Computed values

Crystal; Space group; Case; Theory; Remark; Result
[Ta(C2O4)2(OH)2(H2O)]⁻(aq); -; "pentagonal bipyramidal, singlet, ligand bound by 4 carboxyl O; ligand, in any protonation state: oxalate"; B3LYP-D4/C-PCM with no outer waters; -; "shortest bond length from Ta to the ligand's carboxyl O 2.062 Å; longest bond length from Ta to the ligand's carboxyl O 2.155 Å; shortest bond length from Ta to hydroxide 1.900 Å; longest bond length from Ta to hydroxide 1.951 Å; bond length from Ta to water 2.268 Å"
BaZrO3 (barium zirconate); Pm-3m; cleavage along the (100) plane, cubic perovskite phase, separation between atomic layers spaced 2.10 Å, Zr/O outer layer on one fracture face and Ba/O outer layer on the other; DFT (r2SCAN); -; "rigid separation energy (at a rigid opening of 1.4 Å) 1.907 J/m²; rigid separation energy (at a rigid opening of 1.9 Å) 2.217 J/m²; rigid separation energy (at a rigid opening of 2.6 Å) 2.417 J/m²; rigid separation energy (at a rigid opening of 3.6 Å) 2.507 J/m²"
In-Ga-O in the amorphous phase (In:Ga at. ratio 2:1); -; "O atom (bonded to 4 In; 2.69 Å from the defect) at interstitial H (charge -1; as a hydroxyl; nearest metals In at 2.5 Å, In at 2.7 Å, In at 2.7 Å, In at 2.7 Å and In at 2.8 Å)"; DFT (r2SCAN); "such values missed their lab check; a learned potential made the glass; metals trap two of the electrons, and in HSE06 such forms are almost never as stable as charge +1; includes a lasting rearrangement of the glass"; "quadrupole coupling C_Q of ¹⁷O 3.84 MHz; field-gradient asymmetry η 0.39"
non-crystalline In–Ga–Zn oxide with [In]:[Ga]:[Zn] = 1:4:1; -; "Zn atom (neighbours O at 1.93, 1.98 and 2.00 Å; H at 1.70 Å; nearest metal Ga at 2.98 Å; 1.7 Å from the defect) at an O vacancy holding one H (charge -1; as H on metal; the missing O was bonded to 2 Ga and 1 Zn; nearest metals Ga at 1.3 Å, Ga at 1.7 Å, Zn at 2.1 Å, Ga at 3.0 Å and Ga at 3.5 Å)"; r2SCAN ΔSCF; "not checked against measurements; a learned potential made the glass; metals trap two of the electrons, and in HSE06 such forms are almost never as stable as charge +1; without the cell's charged background, about 0.2 eV higher per unit of positive charge"; core-level Zn 2p binding-energy shift (relative to its element's mean in the defect-free film) 0.22 eV
rutile tin dioxide; -; Ca dopant on a Sn site, overall spin moment 2 μB when the defect charge is 0, 1 μB when it is -1; DD-r2SCAN; -; "transition level above valence band (0/-1) 1.56 eV; transition level below conduction band (0/-1) 2.43 eV"
gaseous AlCl2(hmds)⁺; -; doublet, cation of: (bis(trimethylsilyl)amido)dichloroaluminium; ωB97X-D3(BJ); -; "Al-Cl distance (center to ligand) 2.050 Å; Al-N distance 1.857 Å; Cl-Al-Cl angle 131 degrees; Cl-Al-N angle 115 degrees"
layered hexagonal phase of AlN containing zinc at 16.7% and silicon at 16.7% of the cation sites, constrained to stay flat; -; in-plane lattice fixed to that of wurtzite (0001) at 0% biaxial strain, one Al32Zn8Si8N48 special quasirandom structure; r2SCAN+rVV10; the same calculation in HSE06 missed its lab check; calculated band gap (counting any defect levels) 3.05 eV
diffusion of the pair of substitutional Mg and a vacancy on Cu sites in bulk θ-CuAl2; -; -; RPBE; "not checked against measurements; the defect's lowest form includes an antisite, and might come apart; a path might leave an antisite behind"; migration barrier 0.94 eV
WSi2 (tungsten disilicide); I4/mmm; V_Si–He complex, He coordination: 9 Si + 5 W; RPBE on rescaled r2SCAN geometries; not checked against measurements; "binding energy of interstitial He to the vacancy (positive if they attract, without zero-point energy) 3.58 eV; binding energy of interstitial He to the vacancy (positive if they attract, with zero-point energy from r2SCAN) 3.63 eV"
zincite (zinc oxide); -; Na interstitial, defect charge +1, conc. 1E20 cm-3, w/o free-carrier scattering, directional avg.; r2SCAN + T-matrix and Boltzmann transport; "this method missed its lab check on dopants that give free carriers; the defect's scattering is probably a little low"; lattice thermal conductivity at 300 K (with only the defect's force-constant change, as if it had no mass) 33.8 W/(m K)
amorphous InGaZnO4 (cooled at 270 K/ps); -; "O vacancy holding one H (charge 0; as H on metal; the missing O was bonded to 2 In, 1 Ga and 1 Zn; nearest metals Ga at 1.8 Å, Zn at 2.0 Å, In at 2.3 Å, In at 3.6 Å and In at 3.7 Å)"; DFT (r2SCAN); "not checked against measurements; a learned potential made the glass; this form is never the stable one in HSE06"; "standard deviation of the whole ESR pattern from In, Ga and H hyperfine splittings 634.4 mT; standard deviation of the whole ESR pattern from In, Ga and H hyperfine splittings (without the nucleus that adds most) 14.3 mT; participation ratio of the spin (as a share of a cell of about 170 atoms) 0.032"
Si vacancy near the interface in a HfO2/SiO2/Si(001) stack; -; site coordinated to 4 Si in the Si layer, 4.4 Å below its upper (001) interface with SiO2 (interface 1); hybrid DFT (HSE06); one site in one model; "net spin moment (charge state +1) 1 μB; shortest distance across the vacancy, Si-Si (charge state +1) 2.96 Å; largest Hirshfeld spin of one atom, on Si (charge state +1) 0.47 μB"